r²SCAN+rVV10 predicts that an isolated Ag adatom on 2 ML of pseudomorphic Ag on Ru(0001) (remark: the added element's arrangement is assumed) has a distance to the nearest Ag atom (at the easiest hop's saddle) of 2.71 Å, a height above the clean surface's outermost atom (at the easiest hop's saddle) of 2.16 Å, a Bader charge (at the easiest hop's saddle) of 0.07 e and a magnitude of its Hirshfeld spin moment (at the easiest hop's saddle) of 0.00 μB.
PBEsol ΔSCF on r²SCAN geometries gives a defect pair of an O interstitial defect and substitutional Sb on the Si site in zinc blende SiGe (F-43m, cubic) (an ordered alloy, charge -1, atom: Sb with 4 Ge at 2.59 to 2.63 Å and 1 O at 2.63 Å, part of the defect) (remark: such values missed their lab check, which had only other elements; one k-point can split like atoms by about 0.3 eV) a core-level Sb 3d binding-energy shift (relative to Sb on Si's site at charge +1) of -0.65 eV.
rev-vdW-DF2//r²SCAN+rVV10 predicts that the reaction Fe* + 3 F* + SiCl4(g) → Fe vacancy + FeF2Cl(g) + SiFCl3(g) at a top Fe atom (originally bonded to 5 F) on FeF3(01-12) at its fivefold site (1.33 nm² cell) (remark: r2SCAN+rVV10 missed its lab check on which materials etch) has an overall reaction energy per atom removed of 3.10 eV.
optB88-vdW//rev-vdW-DF2 predicts that atomic H adsorbed on Ni-terminated δ-Ni2Si(100) (axes b < a < c) precovered with 11.5 H per nm² (slab area 1.05 × 10⁻¹⁴ cm² per cell) (remark: the same calculation in rev-vdW-DF2 missed its lab check on clean surfaces) has a formation energy (against H2(g)) of 0.16 eV and a change in adsorption energy from the clean surface (positive if weaker) of 0.38 eV.
r²SCAN ΔSCF on r²SCAN+rVV10 geometries predicts that a surface Ru atom (bonded to 6 Al and 4 Ru, and to C of the adsorbate; 0.1 Å above the adsorbate-free surface's top heavy atom; one of 4 alike) beside intact adsorbed MgCp2 on clean RuAl(110) (surface coverage 1.00 nm⁻²) (remark: its lab check passed, but had no case like this; partly dissociated, with a bond stretched by over 18%; at best metastable, as a reacted form is lower) has a core-level Ru 3d5/2 binding-energy shift (relative to the substrate's own line) of -0.05 eV, an initial-state part of the Ru 3d5/2 shift (relative to the substrate's own line) of 0.04 eV and a final-state (screening) part of the Ru 3d5/2 shift (relative to the substrate's own line) of -0.09 eV.
r²SCAN predicts that a free-standing 1.87 nm thick (01-11) film of Ta2N (P-3m1) (24 atomic layers, both faces Ta-terminated and cut 0.18 Å above the next N layer) (remark: this method missed its lab check on elements' work functions) has a work function of 3.77 eV.
LAK on r²SCAN geometries gives a Zn atom (bonded to 4 O; 3.53 Å from the defect) at an O vacancy (charge +2; the missing O was bonded to 2 Ga and 1 Zn; nearest metals Ga at 1.9 Å, Zn at 2.2 Å, Zn at 3.3 Å, Zn at 3.5 Å and Zn at 3.5 Å) in amorphous ternary oxide containing gallium and zinc in a mole ratio of 1 to 5 (remark: such values missed their lab check; a learned potential made the glass; includes a lasting rearrangement of the glass; the sign means little, as η is near 1) a quadrupole coupling C_Q of ⁶⁷Zn of -22.1 MHz.
r²SCAN+rVV10 gives the band of the rock of NH2 bonded to N (mixed with the bend of NH bonded to Mo and N; wag of NH2 bonded to two Si; one mode per cell) at the reacting site after the step N-MoF5* + N2H4 → N-MoF4(NHNH2)* + HF (earlier: MoF6 binds at N-H and loses F as HF; one surface proton had also moved) on β-Si3N4(0001) with 6.0 NH2/nm² and 6.0 NH/nm² (computational cell 1.5 nm² in area) (remark: not checked against measurements; the product may have lower forms) an infrared intensity (per cell, field normal to the surface) of 27 km/mol.
HSE06-D3(BJ)//r²SCAN+rVV10 gives the ligand transfer F* + SOCl2 → Cl* + SOFCl, which hands Cl to a top In atom (originally bonded to 3 O and 3 F) on fluorine-terminated bixbyite-type In2O3(111) with a F surface density of 3.4 nm⁻² (periodic surface cell, 1.78 nm² in area) (remark: not checked against measurements; the reagent may bind far more strongly at the surface's O) an adsorption energy before reaction (negative if bound) of -0.95 eV.
HSE06 on r²SCAN geometries predicts that an O atom (bonded to 3 Ga; 2.72 Å from the defect) at interstitial H (charge -1; as a hydroxyl; nearest metals Ga at 2.4 Å, Ga at 2.5 Å, Ga at 2.5 Å, Ga at 2.7 Å and Ga at 2.9 Å) in amorphous Ga-Zn oxide (Ga:Zn = 5:1) (remark: such values missed their lab check; a learned potential made the glass; metals trap two of the electrons; includes a lasting rearrangement of the glass) has a quadrupole coupling C_Q of ¹⁷O of 5.80 MHz.
LAK with a full core hole on r²SCAN geometries gives an O atom (neighbours Ga at 1.86 Å (which has 4 O), Ga at 1.90 Å (5 O), Ga at 2.04 Å (5 O); 3.81 Å from the defect) at an O vacancy (charge 0; the missing O was bonded to 3 Ga; nearest metals Ga at 1.4 Å, Ga at 1.6 Å, Ga at 2.3 Å, Zn at 3.2 Å and Ga at 3.3 Å) in amorphous Ga-Zn oxide (Ga:Zn = 2:1) (remark: such values missed their lab check; a learned potential made the glass) a shift of the onset of the O K-edge absorption (relative to the same atom without the defect) of -0.26 eV and a shift of the centroid of the O K-edge absorption (relative to the same atom without the defect) of 0.10 eV.
HSE06 ΔSCF on r²SCAN geometries predicts that P on Si's site in HfSiO4 (I41/amd) (charge -1, atom: O with 1 P at 1.57 Å and 2 Hf at 2.20 to 2.24 Å, 1.6 Å from the defect) (remark: such values missed their lab check) has a core-level O 1s binding-energy shift (relative to the perfect crystal) of 0.23 eV.
r²SCAN predicts that a Zn atom (bonded to 5 O; 3.55 Å from the defect) at an O vacancy (charge 0; the missing O was bonded to 2 In, 1 Ga and 1 Zn; nearest metals Ga at 1.6 Å, In at 1.9 Å, Zn at 2.3 Å, In at 2.7 Å and Ga at 3.0 Å) in amorphous phase of In-Ga-Zn-O with 1:1:2 cation stoichiometry (remark: not checked against measurements; a learned potential made the glass; includes a lasting rearrangement of the glass; with the core hole its sign may differ) has an initial-state Zn 1s binding-energy shift (relative to its element's mean in the defect-free film) of -0.16 eV and an initial-state Zn 1s binding-energy shift (relative to the same atom without the defect) of -0.04 eV.
RPBE + harmonic transition-state theory on rescaled r²SCAN geometries and vibrations gives He migration by the interstitial mechanism in TiSi (Pnma) (in the slowest direction, along [001]) (remark: not checked against measurements) a log10 of the diffusivity in m²/s (100 °C) of -18.7, a log10 of the diffusivity in m²/s (400 °C) of -13.3, a log10 of the diffusivity in m²/s (800 °C) of -10.8, an activation energy of diffusion (Arrhenius slope at 400 °C) of 0.89 eV and a log10 of the diffusion prefactor D0 in m²/s (400 °C) of -6.6.
HSE predicts that B on C's site next to Ga on Si's site in 4H-SiC (P63mc) (in its lowest form at each charge) (remark: not checked against measurements) has a transition level above valence band (0/-1) of 1.10 eV, a pressure coefficient of the transition level's height above the valence band (0/-1) of 1 meV/GPa and a pressure coefficient of the transition level's depth below the conduction band (0/-1) of 2 meV/GPa.
GGA-PBEsol predicts that the band of the Ga-O stretch of OH bonded to Ga (the higher in wavenumber of 2 such; one mode per cell) at the reacting site before the step O-H* + WF6 → O-WF5* + HF on amorphous InGaZnO4 surface with 6.9 OH groups per nm² (computational cell 1.2 nm² in area) (remark: not checked against measurements; one small patch, and a learned potential made the glass; rough, from few k-points) has an infrared intensity (per cell, summed over both in-plane directions) of 82 km/mol.
r²SCAN predicts that a Ga atom (neighbours O at 1.81, 1.88, 1.90 and 2.25 Å; H at 1.66 Å; nearest metal Zn at 2.75 Å; 1.66 Å from the defect) at an O vacancy holding one H (charge -1; as H on metal; the missing O was bonded to 2 Ga and 1 Zn; nearest metals Zn at 1.7 Å, Ga at 1.9 Å, Zn at 2.5 Å, Zn at 3.0 Å and Ga at 3.1 Å) in amorphous Ga-Zn oxide (Ga:Zn = 1:1) (remark: not checked against measurements; a learned potential made the glass; metals trap two of the electrons; includes a lasting rearrangement of the glass; without the cell's charged background, about 0.2 eV higher per unit of positive charge; with the core hole its sign may differ) has an initial-state Ga 1s binding-energy shift (relative to its element's mean in the defect-free film) of 0.02 eV and an initial-state Ga 1s binding-energy shift (relative to the same atom without the defect) of -0.10 eV.
RPBE//rev-vdW-DF2 predicts that the surface reaction CH3CH2I* → CH2CH2I* + H* over Rh(111) at a Me-amd coverage of 2.5 per nm² (1.57 nm² cell, Me-amd: N,N'-dimethylacetamidinate) (remark: a reactant or product has no intact minimum; the reactant is unbound in this method, so this means little) has an activation barrier from the adsorbed reactant of 1.04 eV.
r²SCAN+rVV10 gives a single phosphorus adatom on a bare GaN(10-10) surface (remark: not checked against measurements) an adsorption energy from the free atom (negative if bound) of -2.875 eV.
LAK on r²SCAN geometries gives Mo-doped MgZnO2 (Pmc2₁) with 3.12% of the Zn sites replaced by Mo (6.6×10²⁰ cm⁻³) (ordered alloy, periodic array of neutral dopants, at the undoped r2SCAN lattice, site symmetry 1, no spin-orbit coupling) (remark: the same calculation in HSE06 missed its lab check; another form is close in energy, and other methods may prefer it) an optical effective mass along a (undoped host with as many electrons in rigid bands) of 0.432 m_e, an optical effective mass along b (undoped host with as many electrons in rigid bands) of 0.449 m_e and an optical effective mass along c (undoped host with as many electrons in rigid bands) of 0.442 m_e.
r²SCAN+rVV10 with HSE06 band edges + a hydrogenic model with r²SCAN's band mass predicts that a Li interstitial defect in wurtzite cadmium(II) sulfide (remark: a lower state may be missing) has a transition level above valence band (+1/0) of 2.20 eV and a transition level below conduction band (+1/0) of 0.03 eV. Experimentally, CdS (P63mc) has a defect level below the conduction band of 28.6 meV (for Li, donor, interstitial) and a defect level below the conduction band of 28 meV (for Li, donor, interstitial).
r²SCAN molecular dynamics gives the N primary knock-on atom (PKA) in disilicon dinitride oxide (Si2N2O) (sinoite-type, c < b < a setting, 3-coordinated by Si, 200-atom cell, T = 0 K, PKA direction ~3° from [-100], 76° from the closest bond direction, passing 0.2 Å from the N atom 3.9 Å ahead, one run, E_PKA = 18.8 eV) a closest O-Si approach in the cell of 1.43 Å and a closest Si-Si approach in the cell of 2.47 Å.
DD-RSH-CAM predicts that substitutional Ir on the Si site in zirconium orthosilicate (ZrSiO4) (I41/amd, tetragonal) (remark: spin-orbit coupling matters here, and is left out; less sure for a partly filled d or f shell) has a transition level above valence band (0/-1) of 4.62 eV, a transition level below conduction band (0/-1) of 3.38 eV, a transition level above valence band (-1/-2) of 5.78 eV, a transition level below conduction band (-1/-2) of 2.22 eV, a transition level above valence band (-2/-3) of 6.28 eV and a transition level below conduction band (-2/-3) of 1.72 eV.
HSE06 on r²SCAN geometries gives a Zn atom (bonded to 4 O; 3.80 Å from the defect) at an O vacancy holding one H (charge -1; as H on metal; the missing O was bonded to 4 In; nearest metals In at 1.5 Å, In at 2.1 Å, In at 2.2 Å, In at 2.5 Å and Zn at 3.7 Å) in amorphous phase of In-Ga-Zn-O with 5:1:6 cation stoichiometry (remark: such values missed their lab check; a learned potential made the glass; it may ionize in a larger cell; metals trap two of the electrons, and in HSE06 such forms are almost never as stable as charge +1) a quadrupole coupling C_Q of ⁶⁷Zn of 13.9 MHz.